When LaPd4In2 intermetallic [I4/mmm] is calculated with PET-MAD-S 1.6 (machine-learned potential), the Hill shear modulus is 32.76 GPa, the E_VRH is 89.16 GPa, the elastic tensor component C11 is 163.9 GPa, the elastic tensor component C12 is 107.4 GPa, the elastic tensor component C13 is 68.82 GPa and the elastic tensor component C33 is 152.0 GPa.
We ran DFT-HSE06 on the calcium iron silicide CaFe2Si2 [I4/mmm] (under uniaxial strain of -1% in the [100] direction) (remark: doubtful; without LO-TO splitting) and found that its top zone-centre optical mode is 361 cm⁻¹.
When Ta3Cr intermetallic [Pm-3n] is calculated with DFT (LDA), the density of states within about 0.2 eV of the Fermi energy is 1.261 states/eV per atom, the spin polarisation near the Fermi level is -11.14 % and the highest spin magnetic moment among all atomic sites is 0.613 μB.
We ran PET-OMat-S (machine-learned potential) on MnCaSrSeO6 [I-4] (remark: not the ground state; doubtful: the cell and its end members may not have kept one structure) and found that its energy of mixing ΔE_mix (reference states: Sr2MnSeO6 and Ca2MnSeO6, both in space group I4/m) is 6.396 meV per atom.
When InScSb2S6 [R3m] is calculated with optB88-vdW, the calculated smallest direct gap is 0.884 eV.
We ran DFT-r2SCAN on the zirconium ruthenium nitride ZrRuN [P4/nmm] and found that its density of states within about 0.2 eV of the Fermi energy is 0.620 states/eV per atom.
We ran AM05 on Be4S3O [P-43m] and found that its atomic volume is 12.1 Å^3/atom.
When L21 AlCu2Ti (under uniaxial strain of -3% in the [110] direction) is calculated with PET-OMat-S (machine-learned potential), the lowest ω_opt(Γ) (< 0 if imaginary) is 138.4 cm⁻¹.
We ran DFT (LDA) on GeCu2O4 [C2/c] (under uniaxial strain of +1.2% in the [100] direction) and found that its calculated bandgap is 0.00 eV.
When the magnesium calcium fluoride MgCa2F6 [P-31m] (under uniaxial strain of -1.5% in the [0001] direction) is calculated with DFT-r2SCAN, the length of lattice vector a is 5.648 Å, the unit-cell edge length c is 4.339 Å, the theoretical density is 3.026 g/cc, the mean nearest-neighbour distance is 2.082 Å, the minimum distance from F to its nearest neighbors is 2.032 Å and the longest F bond length in the first coordination shell is 2.254 Å.
When Pb2Cd2SSe2Te [Amm2] is calculated with DFT-HSE06, the calculated smallest direct gap is 1.469 eV.
We ran DFT-PBEsol on the lithium mercury aluminum selenide LiHg2AlSe4 [I-4] (+3% biaxial strain in (110), no Poisson relaxation) (remark: doubtful) and found that its static dielectric constant ε0 is 15.6.
We ran DFT-HSE06 on the sodium gallium lead oxide NaGaPbO4 [I-4] and found that its calculated smallest direct gap is 2.928 eV.
When Pb4Se2STe [Cm] (+2% uniaxial strain along [001]) is calculated with optB88-vdW, the atomic volume is 31.9 Å^3/atom.
When the cesium potassium gold arsenide Cs3KAu2As2 [Pm] is calculated with DFT-PBEsol (remark: doubtful), the mean clamped-ion dielectric constant is 7.533 and the long-wavelength refractive index n∞ averaged over polarisation directions is 2.745.
We ran DFT-HSE06 on the iridium silicide IrSi [P4/nmm] (remark: without LO-TO splitting) and found that its top zone-centre optical mode is 404 cm⁻¹.
When Hf2N2Se [P6_3/mmc] (biaxially strained by +1.5% in the (0001) plane) is calculated with DSH, the calculated smallest direct gap is 2.788 eV.
When the scandium zirconium magnesium nitride ScZr2MgN [P4/mmm] is calculated with DFT-HSE06, the lowest ω_opt(Γ) (< 0 if imaginary) is 192.0 cm⁻¹.
When Ir4BiSb3P4 [P1] is calculated with DFT-PBEsol, the formation energy per atom is -0.55 eV/atom.
We ran SevenNet-0 (machine-learned potential) on Zr2TiCu intermetallic [P4/mmm] (+3% biaxial strain in (100), no Poisson relaxation) and found that its elastic strain energy is 23.67 meV per atom and its avg. in-plane stress (+ = tension) is 6.212 GPa.
When the barium calcium tin telluride Ba2CaSnTe4 [P2/m] (in the unit cell of Sr2CaSnTe4) is calculated with AM05, the calculated bandgap is 1.15 eV.
We ran MN12-SX on Ir3Ga intermetallic [P4/mmm] and found that its calculated bandgap is 0.00 eV.
We ran HISS+SOC on AgZr3 [P-6m2] and found that its density of states within about 0.2 eV of the Fermi energy is 0.839 states/eV per atom and its average Fermi velocity is 3.551 10⁵ m/s.
When RbSc2F7 [Cmmm] is calculated with DFT-r2SCAN (remark: without LO-TO splitting), the top zone-centre optical mode is 531 cm⁻¹.
We ran HISS on tetragonal HfO2 (biaxially strained by +2.4% in the (100) plane) and found that its calculated bandgap is 7.07 eV. When unstrained HfO2 (monoclinic, P21/c) is measured, the band gap is 5.7 eV.
When CuAuAgIn intermetallic [I-4m2] is calculated with DFT-PBEsol, the lowest ω_opt(Γ) (< 0 if imaginary) is 91.44 cm⁻¹.
We ran DFT-PBEsol on the tungsten nickel phosphide WNiP [P-62m] and found that its basal-plane ρe-ph at room temperature is 84.20 μΩ-cm, its phonon-limited electrical resistivity ρc at room temperature is 89.74 μΩ-cm, its λe-ph is 0.780 and its electronic MFP λe (T = 300 K) is 2.650 nm.
We ran PET-OMat-S (machine-learned potential) on InCu4Sn [F-43m] and found that its Hill shear modulus is 28.78 GPa, its E_VRH is 77.98 GPa, its elastic tensor component C11 is 115.9 GPa, its elastic tensor component C12 is 76.21 GPa, its elastic tensor component C44 is 36.95 GPa and its isotropic Poisson ratio (VRH) is 0.355.
When SrZnTeO5 [C2/c] is calculated with DFT-HSE06, the theoretical density is 5.468 g/cc, the mean nearest-neighbour distance is 1.990 Å, the length of lattice vector a is 6.873 Å, the lattice parameter b is 9.398 Å, the unit-cell edge length c is 7.452 Å and the conventional-cell β is 114.5 degrees.
When LuAl2N3 [Imm2] is calculated with PET-OMat-S+D3(BJ) (machine-learned potential), the atomic volume is 12.2 Å^3/atom.
We ran DFT-PBEsol on RhPtAl2 intermetallic [I4/mmm] and found that its calculated bandgap is 0.00 eV.
When the barium magnesium aluminum oxide Ba2MgAl2O6 [R-3m] is calculated with r2SCAN+D4, the atomic volume is 14.6 Å^3/atom.